Computed values

When Chevrel-phase lanthanum molybdenum sulfide is calculated with DFT-r2SCAN, the enthalpy of formation is -1.12 eV atom⁻¹.

We ran DFT-HSE06 on Y3GaN2 in P63/mmc, hexagonal and found that its enthalpy of formation is -1.35 eV atom⁻¹.

We ran DFT-r2SCAN on Zr5BBi3 in P63/mcm, hexagonal and found that its enthalpy of formation is -0.59 eV atom⁻¹.

We ran r²SCAN+D4 on Sb2Se2S in R-3m, rhombohedral and found that its enthalpy of formation is -0.27 eV atom⁻¹.

We ran DFT-r2SCAN on MnFe2Co3 in P4/mmm, tetragonal and found that its enthalpy of formation is -0.23 eV atom⁻¹.

When Fe5Co4 in I4/mmm, tetragonal is calculated with DFT-r2SCAN, the enthalpy of formation is -0.16 eV atom⁻¹.

When In3Se2S2 in R-3m, rhombohedral is calculated with DFT-r2SCAN, the enthalpy of formation is -0.63 eV atom⁻¹.

When Li2CaTiO4 in I-42m, tetragonal is calculated with r²SCAN+rVV10, the enthalpy of formation is -2.97 eV atom⁻¹.